compound	case	method	remark	¹⁷O QCC (C_Q) [MHz]
amorphous 2:1:2 indium-gallium-zinc oxide	O atom (bonded to 1 In, 1 Ga and 2 Zn; 3.04 Å from the defect) at an O vacancy holding one H (charge +1; as H on metal; the missing O was bonded to 2 In and 1 Ga; nearest metals In at 2.0 Å, Ga at 2.0 Å, In at 2.1 Å, Ga at 3.2 Å and Zn at 3.6 Å)	HSE06 on r2SCAN geometries	such values missed their lab check; a learned potential made the glass; includes a lasting rearrangement of the glass; the sign means little, as η is near 1	2.37